First-principles data

Pd4GeSi3 in Pm; DFT (PBE); average distance from the Pd site to its 10 nearest neighbors 2.705 angstrom